Simulation summary

Al2Ni9Ge [P4/mmm], +2.25% (100) biaxial strain, out-of-plane dimension fixed
functional: GGA-PBEsol
largest spin moment on one atom: 0.252 μB
energy relative to the unstrained cell: 14.70 meV/atom
mean in-plane stress, positive in tension: 9.011 GPa

VLi2Se2 [P-4m2]
functional: HSE
largest spin moment on one atom: 2.606 μB

VZr11O24 [Pmm2], +1% isotropic strain within the (001) plane
functional: HSEsol
largest spin moment on one atom: 0.778 μB

iron oxyfluoride [Pmn2_1], -1.2% isotropic strain within the (001) plane
functional: PBEsol+U
largest spin moment on one atom: 4.219 μB
experimental value: unstrained FeOF (P42/mnm): ordered moment 4.8 μB (for Fe, 4.2 K)

IrSrBa2O6 [Fm-3m], -2% [001] uniaxial strain
functional: r²SCAN
remark: not the ground state
largest spin moment on one atom: 1.649 μB

Gd2AuP2As [Pnma]
functional: PBE+U
largest spin moment on one atom: 6.890 μB

Al2CrN3 [Pmmn]
functional: GGA-PBE
remark: not the ground state
largest spin moment on one atom: 2.788 μB

CrZrMoN3 [P3m1], at the lattice parameters of HfZrCrN3
functional: HSE
largest spin moment on one atom: 2.522 μB

FeBi2LaO6 [R3], at 20 GPa
functional: HSE
largest spin moment on one atom: 4.148 μB

Mn3TiP4O16 [Pm]
functional: PBE+U
largest spin moment on one atom: 4.600 μB

NiSr2TeO6 [I4/m], -1% [001] uniaxial strain
functional: GGA-PBE
remark: not the ground state
largest spin moment on one atom: 1.553 μB
energy relative to the unstrained cell: 0.561 meV/atom
uniaxial stress, positive in tension: -1.379 GPa

manganese metagermanate [R3c], at 7.5 GPa
functional: PBEsol+U
remark: not the ground state
largest spin moment on one atom: 4.624 μB
experimental value: MnGeO3 (orthorhombic, Pbca) at ambient pressure: ordered moment 4.37 μB (for Mn, 1.1 K, Mn I site)